First-principles data

Task: estimate the HSE06 hybrid DFT result for the (001) surface of TiO2 (Pnma) (18.0 Å film).
Answer: theoretical bandgap 4.23 eV
In the lab, TiO2 (TiO2(B)) shows a band gap of 3.0 eV (n-type).